Computed values

- adsorbate-free Mo(110), C atom (bonded to 3 H and C; one of 8 alike) of intact adsorbed Ti(OiPr)4, coverage 0.65 per nm²: PBEsol ΔSCF on r²SCAN+rVV10 geometries (remark: its lab check passed, but had no case like this) EB(C 1s) (EF = 0, calibrated to one experimental line) 285.16 eV